First-principles data

We ran r2SCAN meta-GGA on the HfZrN(100) surface in Cmmm (7.5 Å film) and found that its electronic density of states near the Fermi level (within about 0.2 eV) is 0.622 states/eV per atom.
We ran DFT (PBEsol) on Nb$_2$WMo$_2$ in C2/m and found that its electronic density of states near the Fermi level (within about 0.2 eV) is 0.533 states/eV per atom.
When platinum digermanide in Pnnm is calculated with r2SCAN meta-GGA, the electronic density of states near the Fermi level (within about 0.2 eV) is 0.332 states/eV per atom.
We ran DFT (PBE) on a (0001) film of K (about 8 Å thick) and found that its electronic density of states near the Fermi level (within about 0.2 eV) is 0.767 states/eV per atom.